Calculated properties

PET-MAD-S 1.6 (machine-learned potential) predicts that Y6CSe3S2 (#12) has a bulk modulus of 80 GPa.
PET-OMat-S (machine-learned potential) gives Ca2Rh2Sb (C2/c) a bulk modulus of 70 GPa.
PBEsol gives TiVN2 (#123) a bulk modulus of 320 GPa.
PBEsol gives Cs6AgAuO2 (#187) a bulk modulus of 9 GPa.
PBEsol gives Ti3Ir2Zn3 (P-62m) a bulk modulus of 154 GPa.
PET-OMAD-S (machine-learned potential) gives LaTaSi3 (P63/mmc) a bulk modulus of 124 GPa.
PET-OMat-S (machine-learned potential) gives YAuSi (#189) a bulk modulus of 97 GPa.
PBEsol gives VWAsP (#31) a bulk modulus of 192 GPa.
PET-OMat-S (machine-learned potential) predicts that Ni4Cu3Zn (#139) has a bulk modulus of 167 GPa.
PET-MAD-S 1.6+D3(BJ) (machine-learned potential) predicts that Hf2Zr3SSe9 (#8) has a bulk modulus of 35 GPa.
Stillinger-Weber (force field) gives Cd4HgS2Te2Se (#8) a bulk modulus of 51 GPa.
PBEsol predicts that BeCd3S2Te2 (#160) has a bulk modulus of 53 GPa.
PBEsol predicts that AgCd2GaSe4 (#121) has a bulk modulus of 56 GPa.
PET-OMat-S (machine-learned potential) gives Mg2Sc2Co (#139) a bulk modulus of 52 GPa.
vdW-DF2 gives Hf2TiS4Se2 (#164) a bulk modulus of 32 GPa.
PET-MAD-S 1.6 (machine-learned potential) predicts that Fr2Te3 (#36) has a bulk modulus of 11 GPa.
PET-OMAD-S (machine-learned potential) gives Mg2La8Ag4ZnCu (#10) a bulk modulus of 49 GPa.
BEEF-vdW predicts that RbKAg2Cl6 (#2) has a bulk modulus of 13 GPa.
SevenNet-0 (machine-learned potential) predicts that Sr2LaAg6 (#191) has a bulk modulus of 49 GPa.
PBEsol predicts that HfTaGe (#129) has a bulk modulus of 170 GPa.
PBEsol gives ZrRuPdGa (I-4m2) a bulk modulus of 190 GPa.
PBEsol gives CaCo2B2N (#139) a bulk modulus of 197 GPa.
PBEsol gives KRuPb2O6 (#14) a bulk modulus of 64 GPa.
MACE-MPA-0 (machine-learned potential) predicts that In2B2As3Sb (#8) (remark: doubtful: it relaxed to a cell whose proportions differ from the given one's by over 8%) has a bulk modulus of 59 GPa.
PET-MAD-S 1.6 (machine-learned potential) predicts that Ta4TiNb4 (#69) has a bulk modulus of 120 GPa.
PET-OMAD-S (machine-learned potential) gives In2Al3GaAs4Sb2 (#1) a bulk modulus of 56 GPa.
PBEsol predicts that MgPb2S2Se (P3m1) has a bulk modulus of 62 GPa.
EAM (force field) predicts that Ti2Ta (#191) has a bulk modulus of 120 GPa.
PET-OMAD-S (machine-learned potential) predicts that Hf4SiP (P4/mcc) has a bulk modulus of 130 GPa.
PBEsol gives CaRh2Al2 (P4/mbm) a bulk modulus of 134 GPa.
PBEsol predicts that TiAuZn2 (#216) has a bulk modulus of 138 GPa.
PBEsol predicts that Cs2PbCl2At2 (#139) has a bulk modulus of 15 GPa.